Calculated properties

Ni21Zn2B20 [I4/mmm] was studied in r²SCAN, where its shortest B–B distance equals 1.76 angstrom, its Ni–B nearest-neighbor distance equals 1.96 angstrom and its Ni–Zn nearest-neighbor distance equals 2.43 angstrom. Within r2SCAN+rVV10, cubic Fr₂NaLuI₆ [Fm3̄m] is found to have a Lu–I nearest-neighbor distance of 2.95 angstrom, a Na–I nearest-neighbor distance of 3.08 angstrom and a Fr–I nearest-neighbor distance of 4.26 angstrom. rhombohedral MnScZr₂S₆ [R3] was studied in r²SCAN, where its Mn–S nearest-neighbor distance equals 2.53 angstrom, its Zr–S nearest-neighbor distance equals 2.55 angstrom and its Sc–S nearest-neighbor distance equals 2.56 angstrom. Within r2SCAN+rVV10, monoclinic KCrSnTe₃ [P2₁/m] is found to have a Cr–Te nearest-neighbor distance of 2.76 angstrom, a Sn–Te nearest-neighbor distance of 2.88 angstrom and a K–Te nearest-neighbor distance of 3.39 angstrom. Within r²SCAN, orthorhombic RbAgO₂ [Cmcm] is found to have an Ag–O nearest-neighbor distance of 2.00 angstrom and a Rb–O nearest-neighbor distance of 2.81 angstrom. monoclinic Tb₂Pt₉Ge₃ [C2/c] was studied in r²SCAN, where its Pt–Ge nearest-neighbor distance equals 2.46 angstrom and its Tb–Pt nearest-neighbor distance equals 2.94 angstrom. monoclinic RaSrAm₂O₆ [P2₁/m] was studied in r²SCAN, where its Am–O nearest-neighbor distance equals 2.16 angstrom, its Sr–O nearest-neighbor distance equals 2.57 angstrom and its Ra–O nearest-neighbor distance equals 2.79 angstrom. tetragonal Ba₂SrRuO₆ [I4/m] was studied in r²SCAN, where its Ru–O nearest-neighbor distance equals 1.90 angstrom, its Sr–O nearest-neighbor distance equals 2.40 angstrom and its Ba–O nearest-neighbor distance equals 2.77 angstrom. Within r²SCAN, monoclinic PbCeCuS₄ [P2₁/m] is found to have a Cu–S nearest-neighbor distance of 2.24 angstrom, a Ce–S nearest-neighbor distance of 2.77 angstrom and a Pb–S nearest-neighbor distance of 2.81 angstrom. monoclinic Ba₄Te₃S [P2/c] was studied in r2SCAN+rVV10, where its Ba–S nearest-neighbor distance equals 3.28 angstrom and its Ba–Te nearest-neighbor distance equals 3.40 angstrom. Within r²SCAN, tetragonal Ag₂CuSnS₄ [I4̄] is found to have a Cu–S nearest-neighbor distance of 2.27 angstrom, a Sn–S nearest-neighbor distance of 2.43 angstrom and an Ag–S nearest-neighbor distance of 2.52 angstrom. Within r²SCAN, LaLuCu2O2S2 [P4mm] is found to have a Lu–O nearest-neighbor distance of 2.19 angstrom, a Cu–S nearest-neighbor distance of 2.36 angstrom and a La–O nearest-neighbor distance of 2.36 angstrom.